According to DFT (PBEsol), CdB2ZrS3O3 (#1) has a V/N of 17.0 A^3/atom.

At the DFT (PBEsol) level, Nb2GaAl3 (#166) (at a pressure of 9 GPa) shows a minimum optical phonon frequency ω_min at the Γ point (imaginary modes negative) of 105.9 cm⁻¹.

According to optB88-vdW, TiTa2W3 (#123) has a mean density of states in a window of roughly ±0.2 eV centred on E_F of 1.069 states/eV per atom.

According to r2SCAN+SOC, Ba2CaAl (P4/mmm) (on the lattice of Sr2CaAl) (remark: doubtful) has an average v_F of 3.242 10⁵ m/s.

At the Stillinger-Weber (force field) level, Zn2Cd2SSe2Te (#8) shows a V/N of 25.7 A^3/atom.

At the DFT (PBEsol) level, Y2Ni2Si (#71) (lattice parameters set to Sc2Ni2Si values) shows a mean density of states in a window of roughly ±0.2 eV centred on E_F of 0.618 states/eV per atom, a direction-averaged Drude plasma frequency of 3.918 eV and a product of resistivity and electron mean free path, averaged over directions of 14.45 10⁻¹⁶ Ω m².

At the HSE06 hybrid DFT level, LiCuIn2Te3Se (#8) shows a highest phonon frequency at q = 0 for the cell used in the calculation of 344.6 cm⁻¹ and an energy relative to the composition-weighted average of LiCuIn2Te4 and LiCuIn2Se4 in their I-42m forms of 6.913 meV atom⁻¹.

According to DFT (PBEsol), Li2GeN2 (#139) has a directionally averaged long-wavelength refractive index of 2.086 and a n_e − n_o of 0.479.

At the SOGGA level, NaCdP (F-43m) shows a Poisson's ratio from the Hill-averaged bulk and shear moduli of 0.253, a polycrystalline longitudinal sound velocity of 4.642 km s⁻¹, a v_t (polycrystal) of 2.671 km s⁻¹ and an elastic Debye temperature θ_D of 320.4 K.

At the DFT-LDA level, Rb2ZnCl4 (#139) shows a C13 of 20.55 GPa, a C33 of 56.96 GPa, a C44 of 5.84 GPa, a Poisson's ratio from the Hill-averaged bulk and shear moduli of 0.335, a polycrystalline longitudinal sound velocity of 3.576 km s⁻¹ and a v_t (polycrystal) of 1.781 km s⁻¹.

According to optB88-vdW, InN (#216) (ε_biax = +1.6% in the (001) plane, all other strains zero) has a calculated energy gap of 0.00 eV. Experiment gives unstrained InN (zincblende, F-43m) a band gap of 0.61 eV (direct).

According to vdW-DF-cx, B7N5P2 (I-4m2) (remark: doubtful: it includes the strain energy of another functional's geometry) has an enthalpy of formation of -0.89 eV/atom.